DFT results

We ran r²SCAN on TaRuCuPt3 (R3m, #160) and found that its formation energy per atom is -0.12 eV atom⁻¹.